Simulation summary

Formula  Symmetry  Functional  E_form [eV/atom]
Ba2Zn2SiGa  P-6m2  r2SCAN meta-GGA  -0.41